DFT results

With HSE06 hybrid DFT, we obtain for K₃InPa₂Te₆ (C2/m) a theoretical band-gap energy of 0.83 eV.

Calculations on MgMnPt4Ga2 (C2/m) with r2SCAN meta-GGA (remark: elastically unstable) yield a C44 of 20.9 GPa, a C55 of 87.6 GPa, a C66 of 35.5 GPa, a C15 of -20.7 GPa, a C25 of -9.4 GPa and a C35 of -6.8 GPa.

With r2SCAN+rVV10, we obtain for C₂₀H₃₆N₄O₄P₂S₄ (P1̄) an electric field gradient (EFG) Vzz at phosphorus nuclei of -4.72 ×10²¹ V/m² and a P quadrupolar asymmetry parameter ηQ of 0.13.

Calculations on Y₂ScMg (P4mm) with r2SCAN meta-GGA yield a net magnetic moment μ of 0.01 μB per atom.

Calculations on Fr2NpCl6 (Fm-3m) with r2SCAN+rVV10 yield an electron DOS mass mde of 8.2 m0, an effective density of states for electrons at T = 300 K of 5.9e+20 cm^-3, a ΔE to next CB (same spin) of 0.00 eV, an E_CBM(opposite spin) − E_CBM of 0.49 eV, a hole effective mass of 20 m0 and a mh* (DOS) of 12 m0.

With r2SCAN meta-GGA, we obtain for dinickel phosphide (Fm3̄m) an intensity reflection coefficient at 450 nm of 43 %, an intensity reflection coefficient at 550 nm of 40 %, an intensity reflection coefficient at 633 nm of 50 % and an intensity reflection coefficient at 650 nm of 53 %.

Calculations on CaLaZn₂ (Fm3̄m) with r2SCAN meta-GGA yield a mean Bader charge on calcium atoms of 1.31 e, a mean Bader charge on lanthanum atoms of 1.15 e and a mean Bader charge on zinc atoms of -1.23 e.

Calculations on WIr₂Pt (Ama2) with r2SCAN meta-GGA yield a modulus of rigidity (G) of 149 GPa, a Young's modulus of 392 GPa, a Poisson ratio (ν) of 0.31, a D_calc of 21.5 g/cm³, a hydrostatic bulk modulus of 352 GPa and a universal elastic anisotropy index of 0.22.

Calculations on BaCu₂SiSe₃S (P1) with r2SCAN+rVV10 yield a mean energy of the filled selenium 4p states measured from the valence band edge of -3.54 eV, a per-atom electron population of the occupied S(3p) states of 4.9 and a mean energy of the filled sulfur 3p states measured from the valence band edge of -3.71 eV.

With r2SCAN meta-GGA, we obtain for Y₂Bi₂O₇ (P2₁) a NN Bi–O separation of 2.05 Å and a NN Y–O separation of 2.16 Å.

With r2SCAN meta-GGA, we obtain for Ba₈In₂Ga (C2/m) a Ba 5d PDOS at EF (states/eV/Ba atom) of 0.42, an In 5s PDOS at EF (states/eV/In atom) of 0.017, an In 5p PDOS at EF (states/eV/In atom) of 0.61, a Ga 4s PDOS at EF (states/eV/Ga atom) of 0.015 and a Ga 4p PDOS at EF (states/eV/Ga atom) of 0.56.

Calculations on Ba₂TeSe₄ (P2₁/m) with r2SCAN+rVV10 shifted to the HSE06 gap yield a refractive index (589 nm, 27° from c) of 3.20, a refractive index at 589 nm for light polarized along b of 3.53 and a refractive index at 589 nm in a direction 45° from the a axis of 4.29.